First-principles data

compound & space group & system & method & remark & result \\
\hline
hexagonal La2O3 & - & Sb substitutional on La, net spin 1 μB at charge -1 and 0 μB at charge -2, in a metastable form at charge -2 & DD-r2SCAN & one charge is never the lowest (negative U); such barriers missed their lab check, and real ones can be far lower & ΔE_b for electron capture, q = -1 (classical, from potential energy curves along the configuration coordinate) 0.03 eV; Marcus-theory energy barrier to electron capture, initial charge -1 0.05 eV \\
monoclinic HfO2 & P21/c & C substitutional on O complexed with a Sn substitutional on Hf, on the O site with 3 Hf neighbours at a mean 2.08 Å, net spin 1 μB at charge +1 and 2 μB at charge 0 & HISS & one charge is never the lowest (negative U); the spin is unsure; other motions may carry the capture; one vibration describes it poorly; the host also self-traps holes; from an extrapolated curve; such barriers missed their lab check, and real ones can be far lower & nonradiative hole capture barrier in the Marcus approximation, charge state 0 before capture 0.00 eV \\
zinc-blende GaAs & - & interstitial Co atom, charge +1, spin 1, about Td symmetry, nucleus: Ga with 4 As at 2.45 to 2.47 Å, 4.71 Å from the atom with the most spin, mean of 12 alike & PBEsol on HSE06 geometries & the isotropic part lacks core polarization & A_iso(⁶⁹Ga) 11.8 MHz; anisotropic part (A∥ − a_iso)/2 of the ⁶⁹Ga hyperfine interaction 1.22 MHz \\
MoF6 on the clean bixbyite Y2O3(111) surface & - & coverage 0.52 per nm², intact & r2SCAN+rVV10 & at best metastable, as a reacted form is lower in r2SCAN+rVV10 & deformation energy of the substrate 1.52 eV; adsorbate deformation energy 3.63 eV; interaction energy between the distorted adsorbate and distorted surface -8.47 eV; dispersion component of the adsorption energy from the nonlocal correlation functional -0.37 eV \\